{"formula": "Rh", "sg": "Fm-3m", "case": "S migration by the interstitial mechanism, under 1 bar of S2, as if the solution stayed dilute and no compound formed", "xc": "r²SCAN + harmonic transition-state theory", "remark": "not checked against measurements; the small cell strains the saddle, raising its energy", "common logarithm of the permeability coefficient in atoms per metre per second at 100 °C": -25.4, "common logarithm of the permeability coefficient in atoms per metre per second at 400 °C": -6.4, "common logarithm of the permeability coefficient in atoms per metre per second at 800 °C": 2.5}
{"formula": "MoO₂Cl₂ adsorbed on TiN(111) terminated by a complete O layer on the sites of the next N layer", "case": "intact molecule, surface coverage 1.08 nm^-2", "xc": "vdW-DF2", "remark": "not checked against measurements; an idealized termination; a bond of the surface opens", "adsorption energy (negative if bound) [eV]": -1.72}
{"formula": "α-gallium oxide", "sg": "#167", "case": "point defect Tiᵢ, dopant-favourable growth limit, μ_Ti − μ_Ti(elemental) = -3.44 eV", "xc": "r²SCAN with HSE06 band edges", "remark": "a lower state may be missing; the guest may have taken a host atom's site; an unsure finite-size correction; not checked against measurements", "formation energy in the +4 charge state with the Fermi level at the valence band maximum [eV]": -9.35, "defect formation energy at mid-gap [eV]": -0.07}
{"formula": "beta-silicon nitride", "case": "P_Si–C_N complex, charge +1, spin 1/2, on the N site with 3 Si at a mean 1.73 Å, about Cs symmetry, nucleus: P with 3 N at 1.66 Å and 1 C at 1.74 Å, part of the defect, 1.74 Å from the atom with the most spin", "xc": "PBEsol on HSE06 geometries", "Voronoi atomic spin population ρ [electrons]": 0.032}
{"formula": "bare Ir(111)", "case": "N atom (in CH3N; bonded to C, and to 3 Ir of the surface) of the adsorbed product of the step NMe2* → NMe* + CH3* (earlier: NMe2 is adsorbed alone), coverage 0.98 per nm²", "xc": "RPBE ΔSCF on r²SCAN+rVV10 geometries", "remark": "not checked against measurements; the product may have lower forms", "core-level N 1s binding-energy shift (relative to N bonded to H and 2 C in gaseous HNMe2, after adding the adsorbate-free surface's work function) [eV]": -1.21}
{"formula": "hydroxylated monoclinic ZrO2(-111), with 4.5 bridging OH per nm²", "case": "reaction [C4H10O3P]H* + HfCl4 → [C4H10O3P]HfCl3* + HCl at a full inhibitor layer of butylphosphonic acid (bound by BuPO3H2 + OH* → PC4H10O3* + H2O; 4.5 per nm²), 1.33 nm² cell, gas at 10 Pa", "xc": "transition-state theory on HSE06-D3(BJ)//r²SCAN+rVV10", "remark": "not checked against measurements; a chelated product may be lower; an unconfirmed saddle; the reference layer relaxed to a lower form; with estimated vibrations", "log10(net TOF / s⁻¹) at 150 °C, without competing reactions": -5.1, "log10(net TOF / s⁻¹) at 250 °C, without competing reactions": -1.8, "log10(net TOF / s⁻¹) at 350 °C, without competing reactions": -1.0}
{"formula": "reaction 3 Ir(C2H4)2Cp(g) + 10 SiH2I2(g) → Ir3Si5(s) + 3 CpH(g) + 5 SiI4(g) + 6 C2H4(g) + 17/2 H2(g)", "xc": "rev-vdW-DF2", "remark": "this method missed its lab check, putting depositions too far uphill", "electronic energy of reaction [eV]": -6.03, "Gibbs free energy of reaction at 200 °C and 1 bar partial pressure of each gas [eV]": -11.48, "Gibbs free energy of reaction at 300 °C and 1 bar partial pressure of each gas [eV]": -12.53, "Gibbs free energy of reaction at 400 °C and 1 bar partial pressure of each gas [eV]": -13.58}
{"formula": "Mo₃Al", "sg": "#223", "case": "point defect Fᵢ, p(F₂) = 1 bar, compound formation neglected", "xc": "RPBE on rescaled r²SCAN geometries", "remark": "not checked against measurements", "log10 of the fluorine solubility (atoms per host atom) at 100 °C": -26.3, "log10 of the fluorine solubility (atoms per host atom) at 400 °C": -16.4, "log10 of the fluorine solubility (atoms per host atom) at 800 °C": -11.7}
{"formula": "SiBrCl₃ on the Si-terminated (110) surface of Mo₅Si₃", "xc": "r²SCAN+rVV10//rev-vdW-DF2", "remark": "the same calculation in rev-vdW-DF2 missed its lab check on binding energies", "Gibbs adsorption energy within the harmonic approximation at 200 °C and 10 Pa [eV]": 0.79, "Gibbs adsorption energy within the harmonic approximation at 300 °C and 10 Pa [eV]": 1.04, "Gibbs adsorption energy within the harmonic approximation at 400 °C and 10 Pa [eV]": 1.28}
{"formula": "the reaction HCN* → CN* + H* on Al/Ni-terminated NiAl(110)", "xc": "optB88-vdW//rev-vdW-DF2", "remark": "not checked against measurements", "ΔE of reaction with adsorbates at infinite separation [eV]": 0.00}
{"formula": "the aqueous conversion of [InCl2(OH)(H2O)3] (octahedral, singlet) to [InCl2(OH)(H2O)] (tetrahedral, singlet)", "case": "balanced by liquid water", "xc": "r²SCAN-D4/SMD//B3LYP-D4 with no outer waters", "remark": "not checked against measurements", "ΔG° at 25 °C [kJ/mol]": 12.3}
{"formula": "a stack of amorphous HfO2 between TiN(001) electrodes", "case": "interface 2", "xc": "LAK", "remark": "one small model of the interface; the same calculation in HSE06 failed its lab check on electron barriers", "hole Schottky barrier height at the metal/oxide interface [eV]": 3.86}